Calculated properties

amorphous gallium zinc oxide with an atomic Ga:Zn ratio of 2:1, Zn atom (bonded to 5 O; 3.04 Å from the defect) at interstitial H (charge -1; as H on metal; nearest metals Ga at 1.7 Å, Ga at 1.8 Å, Zn at 2.7 Å, Zn at 3.0 Å and Ga at 3.1 Å) | HSE06 on r2SCAN geometries (remark: such values missed their lab check; a learned potential made the glass; usually not the lowest form at this charge) | electric quadrupole interaction constant C_Q(⁶⁷Zn): 39.8 MHz
reaction Ti(N(CH3)2)4(g) + 9/4 [AlH(CH3)2]2(g) → Al3Ti(s) + 3/2 Al(CH3)3(g) + 4 CH3NCH2(g) + 2 H2(g) + 9/2 CH4(g) | optB88-vdW//rev-vdW-DF2 (remark: this method missed its lab check, putting depositions too far uphill) | electronic contribution to the reaction energy: 4.14 eV | ΔG_rxn (200 °C, each gas at 1 bar): -1.65 eV | ΔG_rxn (300 °C, each gas at 1 bar): -2.76 eV | ΔG_rxn (400 °C, each gas at 1 bar): -3.86 eV
(In, Y)-codoped w-AlN with In on 4.17% and Y on 4.17% of cation sites, cell relaxed to zero stress, single Al44In2Y2N48 SQS, lowest-energy polarization inversion path found with no imposed uniformity, 48 f.u. | HSE06 on r2SCAN+rVV10 geometries | calculated band gap (at the transition state): 4.4 eV
surface reaction CH3CCHC(ads) → CH2CCHC(ads) + H(ads) on ScSi(010) with mixed Sc/Si termination (c < a < b) | rev-vdW-DF2 (remark: not checked against measurements) | Δ_rE for separately adsorbed species: 0.42 eV
hafnium zirconate (space group Pc), Y–La defect pair (Y_Hf–La_Hf), ordered phase of the alloy, minimum-energy defect configuration at each q | r2SCAN meta-GGA (remark: not checked against measurements) | V_rel (q = 0): 20.5 Å3 | slope of the defect formation energy versus biaxial strain in the (001) plane (tensile positive) for charge state 0: -338 meV/% | strain derivative of the defect formation energy under uniaxial tension along [100], charge state 0: -129 meV/%
combined attack of H3PO4 and H3O⁺ on BF2–OSi(OH)3 with B–O bond rupture in water (molecular model of borosilicate glass), 3 more waters included explicitly, 1 mol dm⁻³ etchant with its components already associated, proceeds associatively | ωB97M-V/C-PCM//B3LYP-D4 (remark: this method missed its lab check) | ΔG_RC relative to isolated reactants (T = 25 °C): 23.2 kJ/mol | Gibbs free energy of the first transition state (B-O bond formation and H transfer) relative to the separated reactants at 25 °C: 36.8 kJ/mol | ΔG of the first intermediate (adduct) vs. separated reactants at 25 °C: 5.1 kJ/mol | ΔG of TS2 vs. separated reactants (H transfer, 25 °C): 27.5 kJ/mol | ΔG(separated reactants → adduct Int2) at 25 °C: 12.8 kJ/mol | Gibbs free energy of TS3 (B-O bond cleavage) relative to the separated reactants at 25 °C: 47.4 kJ/mol
(110) surface of rock salt (Fm-3m) AlN, Δμ_H2O = -1.5 eV (vs. the gas-phase H2O molecule, 0 K), most stable termination identified | r2SCAN+rVV10 (remark: not checked against measurements) | water uptake per unit area: 10.9 H2O per nm²
homogeneous gas-phase abstraction Al(CH3CH(CH3)O)(CH3)2 + F ⟶ Al(CH3CH(CH2)O)(CH3)2 + HF | ωB97X-D3(BJ) | Hirshfeld partial charge on the Al atom of the first product: 0.60 e | r(F–H) for the bond formed in the second product: 0.93 angstrom | MBO(F–H) for the new bond in the second product: 0.97 | Hirshfeld atomic charge of F in the second reaction product: -0.22 e
[Ti(C6H6O7)(OH)(H2O)2]⁺ in aqueous solution, octahedral, singlet, ligand bound by 1 alcohol O and 2 carboxyl O, protonated at carboxyl O ×2; ligand, in any protonation state: citrate | ωB97M-V/SMD//B3LYP-D4 with 12 explicit outer waters | summed IAO partial charge of the outer waters: 0.55 e
decomposition of H2O2* into OOH* and H* over Ir(111) with MeCp preadsorbed at 1.9 × 10¹⁴ cm⁻², lateral cell area: 1.61 nm² | harmonic transition-state theory on rev-vdW-DF2 (remark: this method missed its lab check on clean surfaces' barriers; any barrier to entering the layer is left out) | common logarithm of the reaction probability per surface collision from the gas phase at 300 °C, layer blocking not included: -0.2
gaseous AsCl2(NHMe), name: dichloro(methylamino)arsine | binary-encounter-Bethe (BEB) theory on G0W0 levels//ωB97X-D3(BJ) (remark: this method missed its lab check) | maximum of the total ionization cross section σ_ion(E) for electron collisions: 16.3 Å²
a single Rh adatom at an A step (with a square microfacet) of Ag(111) | transition-state theory on RPBE with r2SCAN+rVV10's prefactor (remark: the same calculation in r2SCAN+rVV10 missed its lab check on barriers; the adatom is metastable, as it's lower once it enters or rearranges the surface; the prefactor is assumed, and may be tenfold off) | exchange-mediated step-descent rate per path, 25 °C: 5.9e+10 s⁻¹